crystal	symmetry	system	method	remark	result
monoclinic HfO2	-	Rh incorporated on the Hf sublattice, net magnetization 1 μB (q = -2), 0 μB (q = -3), metastable geometry for q = -3	HISS + one-dimensional multiphonon theory with HSE06 coupling	a lower electronic state was found; one vibration describes it poorly; depends on where the coupling is taken; such values missed their lab check badly, and real capture can be far faster	direct multiphonon capture cross-section at 300 K (electron capture at charge -2) 3e-22 cm²
wurtzite GaN	P63mc	defect pair of a vacancy on the N sublattice and Sc incorporated on the Ga sublattice, μ_tot(q = +2) = 1 μB, μ_tot(q = +1) = 0 μB	r2SCAN + one-dimensional multiphonon theory with HSE06 coupling	one charge would lose its carrier to a band; other routes probably dominate; such values missed their lab check badly, and real capture can be far faster	direct multiphonon capture cross-section at 300 K (electron capture at charge +2) 1.2e-21 cm²